{"formula": "unsupported 6-cation-layer ZrO2 (101) slab cleaved from the tetragonal P42/nmc phase", "case": "indexing cell 3.6 × 3.6 × 5.2 Å, 1×2 surface supercell, bare faces, 1 Si-for-Zr substitution per 91 Å² cell, centrally placed dopants", "xc": "r2SCAN+rVV10", "remark": "not checked against measurements", "effective coordination number averaged over Si sites": 4.0, "avg. bond length (Si) [Å]": 1.682, "average Bader charge of Si [e]": 3.20, "average change in bond vectors far from the dopants [Å]": 0.06}